Within r2SCAN, Co at the Mg position (Co_Mg) in magnesium metagermanate ilmenite (1 out of 8) is found to have an a of 4.945 Å, a c of 13.76 Å, an average bond length at the dopant site (6 nearest neighbors) of 2.117 Å and a ΔV_atom/V_atom of 0.173 %. The (110) surface of RhCoAl2 in No. 225 (8.2 Å thick) was studied in r2SCAN, where its mean nearest-neighbor separation equals 2.466 Å, its z_max − z_min of the slab's atomic positions equals 6.304 Å and its shortest interatomic distance equals 2.415 Å. The (001) surface of Co5Ni2 in No. 12 (16.2 Å thick) was studied in PBEsol, where its workfunction equals 4.35 eV. Within r2SCAN, Cu4Zn2Si2Te7Se in No. 1 is found to have an atomic volume of 25.9 Å³ per atom. Bi at the Si position (Bi_Si) in CaMoSiO5 in No. 15 (1 out of 4) was studied in SCAN+rVV10, where its calculated electronic gap between occupied and empty levels equals 0.000 eV. Within PET-OMat-S (machine-learned potential), Li at the Zn position (Li_Zn) (site 1 of 3) in EuZn11 in No. 141 (1 out of 22) is found to have a substitution energy E_sub of -0.59 eV. ScBiGa4Al2N8 in Pm was studied in WC (remark: doubtful: it includes the strain energy of another functional's geometry), where its mixing enthalpy with respect to Ama2 BiGa2AlN4 and Ama2 ScGa2AlN4 equals 10.85 meV atom⁻¹. Within WC, Mg7CuPb4 in No. 227 (well-separated dopants) is found to have a density of electronic states g(E) within roughly 0.4 eV on either side of the Fermi level of 0.229 states/eV per atom. K2MoOF5 in No. 107 was studied in RS-DDH, where its magnetic moment equals 0.11 μB/atom. Within HSE06, a slab model of the (10-11) surface of RhPt (roughly 9 Å in thickness, a {533} face of the cubic parent, outermost platinum substituted with nickel) is found to have a magnetic moment of 1.07 μB/atom. The (001) surface of TaTi2O6 in P42/mnm (8.9 Å film) was studied in r2SCAN, where its VBM depth below vacuum equals 3.87 eV. Ti2RuAu in No. 123 was studied in BEEF-vdW (remark: doubtful: it includes the strain energy of another functional's geometry), where its ΔE_f equals -0.47 eV per atom. S at the B position (S_B) (3-fold site) in Ta3B4 in No. 71 (1 out of 20) was studied in optPBE-vdW, where its density of electronic states g(E) within roughly 0.4 eV on either side of the Fermi level equals 0.310 states/eV per atom. Within r2SCAN+D4, neutral Ag on the In site (Ag_In) (9-fold site) in gamma-Ag9In4 (calculated in a cell of 52 atoms) is found to have a density of electronic states g(E) within roughly 0.4 eV on either side of the Fermi level of 0.200 states/eV per atom. Within r2SCAN, Na at the Ca position (Na_Ca) in ilmenite-type calcium tin oxide (1 out of 8) is found to have an a of 5.493 Å, a c of 15.38 Å, an average bond length at the dopant site (6 nearest neighbors) of 2.423 Å and a ΔV_atom/V_atom of 0.157 %. The (010) surface of Ca2Rh2Sb in No. 15 (11.3 Å thick) was studied in PBEsol, where its E_surf equals 1.24 J m-2. The (11-20) surface of Hf3ZrBi2As2 in No. 156 (3.9 Å thick) was studied in PBEsol, where its density of electronic states g(E) within roughly 0.2 eV on either side of the Fermi level equals 0.639 states/eV per atom. A sheet of Te2As2S in R-3m (1 layer) was studied in r2SCAN+rVV10 (remark: doubtful: it includes the strain energy of another functional's geometry), where its ΔE_f equals 0.00 eV per atom. Within HSE06+D3(BJ), Br at the S position (Br_S) (site 3 of 5) in Zr2Sn3S5Se5 in No. 156 (1 out of 15) is found to have a calculated electronic gap between occupied and empty levels of 0.000 eV. Se substituting for S (site 6 of 8) in Hf2ZrTaS8 in Cm (1 in 16) was studied in r2SCAN+D3(BJ), where its a equals 24.38 Å, its b-axis lattice constant equals 3.569 Å, its c equals 6.202 Å, its average bond length at the dopant site (3 nearest neighbors) equals 2.644 Å and its ΔV_atom/V_atom equals 0.874 %. Within HSE06, BaCaAg2SeTeF2 in No. 44 is found to have a calculated bandgap energy of 1.82 eV. The (100) surface of MgLaPd2Al in No. 129 (6.4 Å thick) was studied in MVS, where its workfunction equals 3.57 eV. The (110) surface of K2Pd2CoS4 in No. 69 (10.5 Å thick) was studied in HSE06, where its magnetic moment equals 0.22 μB/atom. Within r2SCAN+SOC, the (100) surface of LaPdAuSn2 in P4/nmm (6.9 Å film) is found to have a workfunction of 4.10 eV. In at the Al position (In_Al) (next to 6 Al and 6 V) in V2Al3 in No. 83 (1 out of 18) was studied in mBEEF, where its density of electronic states g(E) within roughly 0.4 eV on either side of the Fermi level equals 0.651 states/eV per atom. Within HSE06, the (11-20) surface of CsLiSnCl6 in No. 149 (9.8 Å thick) is found to have a calculated minimum direct energy gap of 2.912 eV. Within r2SCAN+SOC, the (001) surface of Ti3MoIr in Cmcm (6.6 Å film) is found to have a workfunction of 4.54 eV. ScAuGa in No. 187 was studied in r2SCAN, where its density of electronic states g(E) within roughly 0.4 eV on either side of the Fermi level equals 0.444 states/eV per atom. Within r2SCAN, the (001) surface of CaIrGa4 in No. 51 (13.8 Å thick) is found to have a mean nearest-neighbor separation of 2.611 Å, a z_max − z_min of the slab's atomic positions of 12.13 Å and a shortest interatomic distance of 2.392 Å. Ga3AlAs2Sb2 in P1 was studied in HSE12s, where its calculated electronic gap between occupied and empty levels equals 0.145 eV. AgBr3 in No. 166 was studied in HSE06, where its calculated bandgap energy equals 1.56 eV. The (010) surface of SrRhBi in P21/m (6.8 Å film) was studied in r2SCAN, where its workfunction equals 3.35 eV.